Calculated properties

bare amorphous InGaZnO4, one impact of a neutral 25 eV Ar atom, incident along the normal, on a line that passes 1.57 Å from Ga 1.9 Å below the top and 1.76 Å from O 2.2 Å below the top, slab at 0 K / r²SCAN molecular dynamics (remark: one trajectory, not a mean; a learned potential made the glass) / maximum In recoil energy in the slab: 0.34 eV / maximum Ga recoil energy in the slab: 2.03 eV / maximum Zn recoil energy in the slab: 0.74 eV